DFT results

MoV2O8, 2D sheet, uniaxial strain ε_xx = -0.5%, x ∥ shortest lattice vector by DFT (PBE) → mean electron mass 0.96 m_e
Al4InSb5 (space group R3m) by MACE-MPA-0 (machine-learned potential) → bulk modulus 49 GPa